crystal & symmetry & case & method & remark & ΔE_f [eV] \\
\hline
Cd5Zn2S6Se & R3m & point defect V(Cd)^0 (site 2 of 5), vs. pure elements, 42 atoms/cell & HSE06 & doubtful: it includes the strain energy of another functional's geometry & 5.2 \\
Ru2PtGa4 & I4/mmm & point defect He(i)^0, vs. pure elements, 28 atoms/cell & WC & doubtful: it includes the strain energy of another functional's geometry & 1.2 \\
Cs2SnBr4I2 & I4/mmm & neutral Sn vacancy, 36-atom cell, from the pure elements & PBEsol & - & 3.2 \\
ZrAu6Ag & C2/m & neutral Zr vacancy, 32-atom cell, from the pure elements & PET-MAD-S 1.6 (machine-learned potential) & - & 2.7 \\
Ti4GaSiC2 & P-6m2 & neutral Ga-on-Ti antisite (site 2 of 2), 32-atom cell, from the pure elements & PET-OMat-S (machine-learned potential) & - & 3.0 \\
FrAgF5 & C2/m & point defect Cu(i)^0, vs. pure elements, 28 atoms/cell & HSE06 & doubtful: it includes the strain energy of another functional's geometry & -2.2 \\
AlBiO4 & Cmmm, orthorhombic & neutral antisite Al on the Bi sublattice, 24-atom cell, from the pure elements & HSE06 & doubtful: it includes the strain energy of another functional's geometry & -2.9 \\
Pt5NiAl9 & P3m1 & point defect Ni(Al)^0 (site 3 of 9), vs. pure elements, 45 atoms/cell & r2SCAN & - & 2.1 \\
TiCu3O4 & P2/m & point defect V(Cu)^0 (site 3 of 3), vs. pure elements, 32 atoms/cell & HSE06 & doubtful: it includes the strain energy of another functional's geometry & 2.6 \\
Si3CGe2 & Cm & point defect V(Si)^0 (site 1 of 3), vs. pure elements, 36 atoms/cell & HSE06 & doubtful: it includes the strain energy of another functional's geometry & 4.1 \\
K3InCl6 & R-3 & neutral Cl vacancy, 30-atom cell, from the pure elements & r2SCAN & - & 3.2 \\
V5W11 & P4/mmm & point defect v(W)^0 (site 4 of 4), 32-atom supercell, V-rich conditions & PET-OMAD-S (machine-learned potential) & - & 3.6 \\
W2MoCrN4 & P-6m2 & point defect C(i)^0, vs. pure elements, 32 atoms/cell & PBEsol & - & 4.2 \\
Ba3AlSn2O9 & P-3m1 & neutral H interstitial, 30-atom cell, from the pure elements & r²SCAN-L & doubtful: it includes the strain energy of another functional's geometry & -1.4 \\
ordered Ge1.25Si1.75C & P1 & point defect V(Ge)^0 (site 1 of 5), vs. pure elements, 32 atoms/cell & MACE-MPA-0 (machine-learned potential) & doubtful: a label or description may not fit the structure that was computed & -0.3 \\
Ni6In2N & P4/mmm & point defect H(i)^0, vs. pure elements, 36 atoms/cell & r2SCAN & - & -0.5 \\